Computed values

Vanadium substituting for lead (site 1 of 2) in orthorhombic Pb3O4 (lead(II,IV) oxide) [Pbam] (1 of 12 replaced) was studied in PBEsol+DMFT, where its largest lasting moment of a d shell in the paramagnet equals 0.096 μB and its largest instantaneous moment of a d shell equals 1.489 μB.